Calculated properties

Q: What does MACE-MPA-0 (machine-learned potential) give for Sr2Fe3O5 [Immm, No. 71] (remark: without LO-TO splitting)?
A: The maximum zone-center phonon frequency (no LO-TO splitting) is 446 cm-1.

Task: estimate the PET-OMat-S (machine-learned potential) result for Fe2Mn [Cmcm] (remark: without LO-TO splitting).
Answer: maximum zone-center phonon frequency (no LO-TO splitting) 262 cm-1

Q: What does SevenNet-l3i5 (machine-learned potential) give for Hf4MoC2N3 [I4mm] (remark: without LO-TO splitting)?
A: The maximum zone-center phonon frequency (no LO-TO splitting) is 625 cm-1.

Task: estimate the PET-MAD-S 1.6 (machine-learned potential) result for Pd5Ag2Sb [I4/mmm, No. 139] (remark: without LO-TO splitting).
Answer: maximum zone-center phonon frequency (no LO-TO splitting) 195 cm-1

Q: What does GGA-PBEsol give for CdHgSSe [P3m1, No. 156] ((0001)-plane biaxial strain: -2.4%) (remark: without LO-TO splitting)?
A: The maximum zone-center phonon frequency (no LO-TO splitting) is 263 cm-1.

Task: estimate the MACE-MPA-0 (machine-learned potential) result for Rb2SrSn2Te4 [C2/m, No. 12] (remark: without LO-TO splitting).
Answer: maximum zone-center phonon frequency (no LO-TO splitting) 153 cm-1

Q: What does optPBE-vdW give for CoCuP [F-43m] (remark: without LO-TO splitting)?
A: The maximum zone-center phonon frequency (no LO-TO splitting) is 332 cm-1.

Q: What does rev-vdW-DF2 give for InPS2Se2 [P1, No. 1] (remark: without LO-TO splitting)?
A: The maximum zone-center phonon frequency (no LO-TO splitting) is 495 cm-1.

Task: estimate the MACE-MPA-0+D3(BJ) (machine-learned potential) result for LuScTa2N4O2 [Fmm2, No. 42] (remark: without LO-TO splitting).
Answer: maximum zone-center phonon frequency (no LO-TO splitting) 967 cm-1

Task: estimate the PET-OMAD-S (machine-learned potential) result for CaMgSb2 [I4/mmm, No. 139] (remark: without LO-TO splitting).
Answer: maximum zone-center phonon frequency (no LO-TO splitting) 281 cm-1

Q: What does PET-OMat-S (machine-learned potential) give for Ta3Co7RuAl [P3m1, No. 156] (remark: without LO-TO splitting)?
A: The maximum zone-center phonon frequency (no LO-TO splitting) is 369 cm-1.

Q: What does PET-OMat-S (machine-learned potential) give for MnAu9Co2 [P4/mmm, No. 123] (remark: without LO-TO splitting)?
A: The maximum zone-center phonon frequency (no LO-TO splitting) is 152 cm-1.

Q: What does PET-OMat-S (machine-learned potential) give for NiWAs2 [P63/mmc] (remark: without LO-TO splitting)?
A: The maximum zone-center phonon frequency (no LO-TO splitting) is 254 cm-1.

Task: estimate the GGA-PBEsol result for Rh2CoGe [I4/mmm, No. 139] (remark: without LO-TO splitting).
Answer: maximum zone-center phonon frequency (no LO-TO splitting) 255 cm-1

Q: What does LDA give for Fe2PtB2 [P4/mbm, No. 127] (remark: without LO-TO splitting)?
A: The maximum zone-center phonon frequency (no LO-TO splitting) is 731 cm-1.

Q: What does MACE-MPA-0+D3(BJ) (machine-learned potential) give for SrAg2SiS3Se [P1] (remark: without LO-TO splitting)?
A: The maximum zone-center phonon frequency (no LO-TO splitting) is 497 cm-1.